Pb<sub>3</sub>Sn<sub>2</sub>O<sub>7</sub> (No. 63)
functional: DFT-r2SCAN
formation energy from the elements: -1.5 eV/atom

PdZn<sub>3</sub> (No. 187)
functional: DFT (LDA)
V/N: 13 Å³/atom

CoRh (No. 12)
functional: DFT (LDA)
magnetic moment: 0.9 Bohr magnetons per atom

CrOsO<sub>6</sub> (No. 127), -0.5% isotropic strain within the (001) plane
functional: DFT-r2SCAN
(001) out-of-plane strain: 0.047 %

Ag<sub>2</sub>PdSn (No. 59)
functional: DFT-PBEsol
formation energy from the elements: -0.2 eV/atom

FeSe, ultrathin sheet, biaxial in-plane strain ε = +0.5%
functional: DFT-PBEsol
remark: doubtful
mean density of states in a window of roughly ±0.2 eV centred on E<sub>F</sub>: 0.690 states/eV per atom
strain energy per atom: 0.385 meV atom⁻¹
avg. in-plane σ<sub>2D</sub> (tension > 0): 0.431 N/m

Cd<sub>5</sub>HgSe<sub>3</sub>Te<sub>3</sub> (No. 8), +1% uniaxial deformation along [100]
functional: DFT-PBEsol
calculated band gap: 0.0 eV

Al<sub>3</sub>PAs<sub>2</sub> (No. 156)
functional: PBE+D3(BJ)
V/N: 22 Å³/atom